Compound  Space group  Case  Method  Formation energy [eV per atom]  experiment
CoPt₈  I4/mmm  -  DFT-r2SCAN  -0.08  -
CuZn₂GaTe₄  I4̄2m  -  r2SCAN+rVV10  -0.42  -
Pt₅Ga₃  Pmma  -  DFT-r2SCAN  -0.56  -
Pb₃Ru₃O₁₀  P3̄m1  -  DFT-r2SCAN  -1.25  -
Sc₂₃TaSe₂₄S₂₄  P1  -  DFT-r2SCAN  -1.65  -
Zr₅Si₂P₂  Cmce  -  DFT-r2SCAN  -1.22  -
Ca₂Hf₇O₁₆  R3̄  -  DFT-r2SCAN  -3.74  -
ScInAl₂O₆  R3  -  DFT-r2SCAN  -3.02  -
TiNbCuZnGa₄  P4/mmm  -  DFT-r2SCAN  -0.36  -
Cr8PaTiSn7As7O48  C2  -  r2SCAN+U  -2.02  -
Mo₂GeB₂  Pmmn  -  DFT-r2SCAN  -0.26  -
Pd₂Ta₅Mo₂N₆  R3m  -  r2SCAN+rVV10  -1.03  -
SrCeGd₁₁Cu₃O₂₄  P1  -  DFT-HSE06  -2.90  -
LiTlBa₂Mg₄W₂O₈(PO₄)₄  C2  -  r2SCAN+rVV10  -2.67  -
magnesite (MgCO₃)  R3̄c  -  DFT-r2SCAN  -2.21  formation enthalpy = -1096 kJ/mol (298 K)
RbLa₄As₂Te₃  R3m  -  DFT-r2SCAN  -1.80  -
Sr16PbBi7PtSc7O48  P-1  -  r2SCANh  -2.56  -
Sc₇SnN₇  P4/mmm  -  DFT-PBEsol  -1.86  -
Na2TlInSeS3  R3m  -  DFT-r2SCAN  -0.88  -
CuNi₁₄CoTh₁₆N₃₂  I4  -  DFT-r2SCAN  -1.06  -
NaBa₂AlO₄  P2₁3  -  DFT-HSE06  -2.58  -
Np₁₆Zr₁₆C₃₁  R3m  treated as non-magnetic  DFT-r2SCAN  -0.34  -
Sc5Zr2WN8  C2/m  -  DFT-r2SCAN  -1.90  -
Ga₁₆RhSn₆TaO₄₀  P1  -  r2SCANh  -1.96  -
Ca₃MgTi₂O₈  P2₁/c  -  DFT-r2SCAN  -3.31  -
Ti₂BN  Cm  -  DFT-r2SCAN  -1.43  -
Mg₄NiO₅  Fdd2  -  r2SCAN+U  -2.61  -
Sr₃Ca₃RhPd₂  P6̄2m  -  BEEF-vdW  -0.49  -
BaHgSe₂  Pmc2₁  -  r2SCAN+rVV10  -1.36  -
ZnGa₂S₄  Fd3̄m  -  DFT-r2SCAN  -0.78  -
KB₄CN₃  P6̄m2  -  DFT-r2SCAN  -0.99  -
CuGeO₃  P2₁/m  -  r2SCAN+U+rVV10  -1.45  -